Simulation summary

When Ta on Al's site in alpha-Al2O3 (R-3c) (charge -3, spin 1/2, about C1 symmetry, nucleus: Al with 4 O at 1.80 to 2.12 Å, 2.67 Å from the atom with the most spin) is calculated with r²SCAN on HSE06 geometries (remark: this charge is never the stable one; the isotropic part lacks core polarization), the ²⁷Al isotropic hyperfine coupling constant is 22.0 MHz and the ²⁷Al anisotropic hyperfine constant b (A∥ = a + 2b) is 8.10 MHz.
When the reaction CH3COH* → CH3CO* + H* on Pt(111) is calculated with harmonic transition-state theory on rev-vdW-DF2 (remark: this method missed its lab check on barriers), the log10 k_fwd (s⁻¹) at 200 °C is 11.7, the log10 k_fwd (s⁻¹) at 300 °C is 11.9, the log10 k_fwd (s⁻¹) at 400 °C is 12.1 and the log10(k_rev/s⁻¹) at 300 °C, per site at unit coverages is 10.0.
When the Sn_Ge–Liᵢ pair in germanium (at the measured lattice, charge +1, C2v symmetry, local vibrational mode: the 3rd highest of 3) is calculated with GGA-PBEsol, the ω_harm (64-site cell, 1 k-point) is 338 cm^-1.
When the reaction ScCp2Cl* → ScCp2* + Cl* on Al/Sc-terminated Al3Sc(111) precovered with 10.3 Sc per nm² (simulation cell of 2.03 nm² in the surface plane) is calculated with optB88-vdW//rev-vdW-DF2 (remark: the same calculation in rev-vdW-DF2 missed its lab check on clean surfaces' barriers; the program warned about an electronic state), the ETS − E(gas-phase reactant) is -3.27 eV.
When AlN (wurtzite), Nd content 4.17% of cation sites (stress-free, single Al₄₆Nd₂N₄₈ special quasirandom structure, lowest-barrier path found without constraints for polarization reversal in 48 formula units) is calculated with r²SCAN+rVV10 (remark: not checked against measurements), the ferroelectric switching barrier is 81.7 meV per formula unit.
We ran r²SCAN on interstitial Ga (Gaᵢ) diffusion in tetragonal tungsten silicide (I4/mmm, tetragonal) and found that its magnetic moment of the gallium atom in the minimum-energy configuration is 0 μ_B, its ΔV_rel (ground state) is 21.1 Å³, its minimum Ga-Si distance in the ground state is 2.48 Å and its minimum Ga-W distance in the ground state is 2.60 Å.
When the band of the Si-O stretch of O bonded to Hf and Si (mixed with the antisymmetric Hf-O stretch of O bonded to Hf and Si; the lower in wavenumber of 2 such; one mode per cell) at the reacting site after the step O-H* + O-HfCl3* → (O)2HfCl2* + HCl (earlier: HfCl4 binds at O-H and loses Cl as HCl) on OH/H-terminated Si(100)-(2×1) (one of each per dimer, all OH on the same side of the dimer row) (lateral cell size 1.2 nm²) is calculated with GGA-PBEsol (remark: the product may have lower forms), the mean bond distance of the stretching bonds is 1.681 Å.
When an O atom (bonded to 1 Hf at 1.98 Å and 3 Ta at 2.06 to 2.49 Å; 1.1 Å from the defect's centre; 1.2 Å outside the electrode's outer plane) at an N vacancy (0.3 Å outside the electrode's outer plane) in a stack of amorphous HfO2 between TaN(001) electrodes with 4.8 more O per nm² is calculated with LAK ΔSCF on r²SCAN geometries (remark: atoms' shifts narrowly missed their lab check; one small model of the interface; the stack has a lower, rebuilt form; includes a wider rearrangement of the stack; atoms move off their sites), the defect-induced shift in the O 1s binding energy of the same atom is 0.84 eV.
When a Zn atom (bonded to 4 O at 1.94 to 2.01 Å) in amorphous GaZnO_x (Ga/Zn = 1/5) (pristine structure from quench run 3) is calculated with HSE06 on r²SCAN geometries (remark: such values missed their lab check; a learned potential made the glass), the ⁶⁷Zn quadrupole coupling constant (C_Q) is -9.7 MHz.
We ran LC-ωPBE-D3(BJ)/SMD//B3LYP-D4 with no outer waters on the aqueous conversion of [Bi(C2H8N2)2(H2O)4]³⁺ (distorted dodecahedral, singlet, ligand bound by 4 amine N) to [Bi(C2H8N2)2(H2O)3]³⁺ (pentagonal bipyramidal, singlet, ligand bound by 4 amine N) (balanced by liquid water; ligand, in any protonation state: ethylenediamine) (remark: not checked against measurements) and found that its Gibbs energy change under standard-state conditions at 25 °C is -12.2 kJ mol⁻¹.
We ran LAK on r²SCAN geometries on a Zn atom (bonded to 4 O; to 5 O without the defect; 2.39 Å from the defect) at an O vacancy with one H 2.2 Å away (charge -1; as H on metal; the missing O was bonded to 2 Ga and 1 Zn; the metals nearest to the vacant site are Ga at 1.4 Å, Ga at 1.6 Å, Zn at 2.4 Å, Ga at 2.7 Å and Zn at 3.1 Å) in amorphous Ga-Zn oxide (Ga:Zn = 5:1) (remark: such values missed their lab check; a learned potential made the glass; metals trap two of the electrons) and found that its ⁶⁷Zn quadrupole coupling constant (C_Q) is 31.3 MHz.
We ran RPBE//r²SCAN+rVV10 on the reaction O-Cu(acac)* + N2H4 → O-Cu(NHNH2)* + Hacac (co-reactant's ligand exchange; following O-H* + Cu(acac)2 → O-Cu(acac)* + Hacac; the grafted Cu is bonded to one O of the surface) on hydroxylated α-cristobalite SiO₂(101) with 4.9 single silanols per nm² (1.63 nm² slab cell) (remark: r2SCAN+rVV10 missed its lab check on barriers) and found that its activation energy from the adsorbed state is 1.20 eV, its ΔE‡ measured from the infinitely separated reactants is 0.62 eV, its reverse barrier from the adsorbed products is 0.10 eV and its overall barrier height, largest energy difference between any state and a later, higher one, counting desorption is 1.20 eV.
We ran r²SCAN on an In atom (bonded to 5 O; 2.30 Å from the defect) at an O vacancy holding one H (charge +1; as H on metal; the missing O was bonded to 1 In and 2 Zn; nearest metals Zn at 1.9 Å, Zn at 2.0 Å, In at 2.3 Å, Zn at 2.8 Å and Zn at 3.1 Å) in amorphous In-Ga-Zn oxide (In:Ga:Zn = 5:1:6) (remark: not checked against measurements; a learned potential made the glass; includes a lasting rearrangement of the glass; without the cell's charged background, about 0.2 eV higher per unit of positive charge; with the core hole its sign may differ) and found that its ΔEB(In 1s, initial state) with respect to the pristine-film In average is -0.09 eV and its initial-state In 1s core-level shift (CLS) from the same atom's binding energy in the pristine structure is 0.01 eV.
When an ordered monolayer of the carboxylic acid C13H10O2 (R-COOH → RCOO* + ½ H2, R = biphenyl-4-yl) on Cu(100) (clean surface) (4.51 molecules/nm², 2 per cell) is calculated with rev-vdW-DF2 (remark: this kind of calculation missed its lab check; such changes were mostly too negative), the work function difference (coated minus uncoated) is -1.45 eV.
When wz-CdS (P6_3mc) with 1.39% Cl substitution on the S sublattice, 2.8×10²⁰ cm⁻³ (periodic impurity array (q = 0), undoped r2SCAN+rVV10 latt. params., w/o SOC) is calculated with r²SCAN (remark: not checked against measurements), the change in energy with doping of the lowest level arising from valence band edge splitting is -0.255 eV, the Bloch spectral weight of the lowest level of the split VBM is 8 %, the dopant-induced energy shift of the second-lowest-lying state split from the valence-band edge is 0.000 eV and the spectral weight of the second-lowest sublevel of the split valence band edge is 90 %.
When Ag at the Σ9 (114)[1-10] symmetric tilt grain boundary in fcc Rh (substituting for Rh 3.4 Å from the boundary plane, one solute atom per 1.23 nm²) is calculated with r²SCAN (remark: this method missed its lab check), the segregation energy relative to a substitutional site in bulk Rh (negative = favorable segregation) is -0.11 eV.
When an O atom (bonded to 4 In; 3.13 Å from the defect) at an O vacancy holding two H (charge 0; as two H on metals; the missing O was bonded to 3 In and 1 Ga; nearest metals In at 2.1 Å, Ga at 2.2 Å, In at 2.3 Å, In at 2.4 Å and In at 3.3 Å) in amorphous InGaO_x (In/Ga = 3/1) is calculated with r²SCAN (remark: not checked against measurements; a learned potential made the glass; with the core hole its sign may differ), the ΔEB(O 1s, initial state) with respect to the pristine-film O average is -0.26 eV and the initial-state O 1s core-level shift (CLS) from the same atom's binding energy in the pristine structure is 0.03 eV.
We ran r²SCAN on GaSb (F-43m) with S on 3.12% of the Sb sites (5.5×10²⁰ cm⁻³) (periodic array of neutral dopants, at the undoped r2SCAN+rVV10 lattice, no spin-orbit coupling) (remark: the same calculation in HSE06 missed its lab check; the sampled k-points may miss some valleys) and found that its absorption-edge upshift ΔE (undoped host + jellium, same electron concentration n) is 0.587 eV, its optical effective mass of the undoped host with the same number of electrons added in a jellium background is 0.170 m₀ and its bare free-carrier plasmon energy of the impurity-free host with the same number of added electrons in jellium is 2.11 eV.
We ran DD-r²SCAN on Pd on Ti's site in tetragonal SrTiO3 (I4/mcm) (net spin 0 μB at charge 0 and 1 μB at charge -1) (remark: depends on the cell's size; may include a distortion of the host itself; such barriers missed their lab check, and real ones can be far lower) and found that its non-radiative electron-capture barrier by Marcus theory, starting from charge state 0 is 0.00 eV, its classical barrier to hole trapping by the defect in charge state -1, from configuration-coordinate curves is 0.37 eV and its nonradiative hole capture barrier in the Marcus approximation, charge state -1 before capture is 0.29 eV.
When Al diffusion along the (10-12)[1-210] symmetric tilt grain boundary in hcp Ru is calculated with GGA-PBEsol (remark: the same calculation in r2SCAN missed its lab check), the segregation energy, E_seg, with respect to the most stable bulk site in Ru (negative for attraction) is -0.61 eV.
When an O atom (bonded to C; one of 2 alike) of intact adsorbed W(CO)6 on clean AlN(10-10) (adsorption density 1.08 nm⁻²) is calculated with HSE06 ΔSCF on r²SCAN+rVV10 geometries (remark: its lab check passed, but had no case like this; at best metastable, as a reacted form is lower; a bond of the surface opens), the O 1s core ionization energy (relative to the vacuum level of the surface with no adsorbate, calibrated using one experimental peak) is 537.01 eV.
When Ca on Ga's site next to Fe on Ga's site in β-Ga2O3 (C2/m) (charge -1, spin 5/2, on the Ga site with 6 O at a mean 2.00 Å and the Ga site with 6 O at a mean 2.00 Å, about C1 symmetry, nucleus: Ga with 4 O at 1.80 to 1.86 Å, 3.33 Å from the atom with the most spin) is calculated with HSE, the nuclear quadrupole coupling constant (NQCC) of gallium-69 is -15.1 MHz, the η is 0.68, the net spin within the atom's Voronoi cell is 0.011 electrons, the s-projected spin magnetization within the atom's PAW sphere is 0.003 electrons, the l = 1 component of the spin population in the atom's PAW sphere is 0.006 electrons and the Nd↑ − Nd↓ in the atom's PAW sphere is 0.004 electrons.
We ran PBEsol on r²SCAN+rVV10 geometries on a zero-bias MIM junction of FE Hf₀.₅Zr₀.₅O₂(111) (Pca2_1) with Ru(0001) on both sides (6 cation planes thick, ordered alloy, hcp Ru strained to fit the film, abrupt single-domain model, polarization counted from cubic fluorite, with Mo in place of the metal of the electrode's first plane at its top interface) (remark: not checked against measurements) and found that its interface-averaged electron Schottky barrier in the up-polarized state minus that in the down-polarized state is -0.07 eV and its energy difference between the two polarisation directions (upward minus downward) is 0.07 J/m2.
When randomly placed Ru atoms on Al sites in Al (Fm-3m) (2.9 per 100 lattice sites, atoms at rest, averaged over directions) is calculated with r²SCAN + Kubo-Greenwood on PBEsol geometries, the residual electrical resistivity is 14.9 micro-ohm cm and the residual electrical resistivity normalized by defect concentration is 5.2 μΩ cm per % of sites.
When the aqueous equilibrium [Mn(C2HO4)(H2O)4]⁺ ⇌ [Mn(C2O4)(H2O)4] + H⁺ (ligand, in any protonation state: oxalate) is calculated with LC-ωPBE-D3(BJ)/SMD//B3LYP-D4 with no outer waters and a literature proton hydration energy (remark: the same calculation in ωB97M-V/SMD missed its lab check; the method's mean absolute error on like measurements is 4.1 log units), the −log Ka at 25 °C is 1.1.
When gaseous As(OH)(OiPr)2⁻ (doublet, in loosely held pieces, anion of: hydroxydiisopropoxyarsine) is calculated with ωB97X-D3(BJ), the d_min(As–O) is 1.682 Å.
When an Au_In center in indium(III) phosphide (energetically preferred configuration in each charge state) is calculated with HSE (remark: the spin is unsure), the thermodynamic transition level ε(0/-1) relative to the valence band maximum at a hydrostatic volumetric strain of -1.5% is 0.454 eV, the thermodynamic transition level ε(0/-1) relative to the valence band maximum at a hydrostatic volumetric strain of +1.5% is 0.458 eV, the (0/-1) transition level above the valence band maximum under -2% biaxial (001) in-plane strain, for the lowest-energy orientation is 0.432 eV, the (0/-1) transition level above the valence band maximum under +2% biaxial (001) in-plane strain, for the lowest-energy orientation is 0.273 eV, the (0/-1) charge transition level above the VBM at -1% strain under uniaxial stress along [110], most favorable defect orientation is 0.379 eV and the (0/-1) charge transition level above the VBM at +1% strain under uniaxial stress along [110], most favorable defect orientation is 0.439 eV.
When an O atom (bonded to 3 Zr at 2.02 to 2.12 Å; 3.5 Å from the defect's centre; 4.2 Å into the monoclinic ZrO2(010) from the electrode's outer plane) at interstitial F (2.1 Å into the monoclinic ZrO2(010) from the electrode's outer plane) in a stack of m-phase ZrO₂(010) film between TiN(001) contacts with 5.5 added oxygen atoms per square nanometer is calculated with LAK ΔSCF on r²SCAN geometries (remark: atoms' shifts narrowly missed their lab check; one small model of the interface; includes a wider rearrangement of the stack; the shift's zero is unsure by a few tenths of an eV), the O 1s binding energy minus its mean over atoms 3 to 5.5 Å from the metal in monoclinic ZrO₂(010) without the defect is -0.17 eV.
When C in place of O close to the boundary between an amorphous Al₂O₃ film and the underlying bixbyite-structure In₂O₃(001) (within non-crystalline Al₂O₃, 0.4 Å from interface no. 1) is calculated with HISS (remark: one site in one model; the defect moves or rebonds away from this site; includes a wider rearrangement of the stack; the same calculation in HSE06 missed its lab check), the +6/+4 transition level above the VBM of bixbyite In₂O₃ is 2.18 eV.
We ran r²SCAN+rVV10 on perovskite SrZrO₃:La,Li (1 La_Sr + 1 Li_Sr per 8 f.u.) (most stable of the arrangements considered, mechanically free, symmetry Pm, pseudocubic a, b, c from shortest to longest) (remark: this method missed its lab check; the cell is polar, so this may be a frozen ferroelectric's response) and found that its soft phonon frequency for polarization along a is 92 cm^-1, its b-axis soft-mode frequency is 222 cm^-1, its soft-mode frequency along the c axis is 211 cm^-1, its soft-mode dielectric strength normalised to the sum over all polar phonons (E ∥ a) is 0.21, its soft-mode fraction of the ionic dielectric constant along b is 0.13 and its soft-mode dielectric strength normalised to the sum over all polar phonons (E ∥ c) is 0.15.
When one N2 molecule in CaMgSi₂O₆ in non-crystalline form is calculated with rev-vdW-DF2 on r²SCAN+rVV10 geometries (remark: not checked against measurements; a learned potential made the glass; in some cells a lower path may be missing), the median permeation activation energy EP (5 cells, maximum along the most favorable pathway through the glass, measured from the free gas) is 2.11 eV and the median of ETS − E_min for diffusion over 5 cells (TS: highest point of the easiest path through the glass, min: lowest-energy site) is 2.07 eV.
We ran rev-vdW-DF2 on Cu₁ on 3% biaxially strained (tensile) monolayer WSe₂ (remark: the same calculation in r2SCAN+rVV10 missed its lab check on metal adatoms) and found that its atomic adsorption energy with respect to the isolated atom (negative means binding) is -1.089 eV.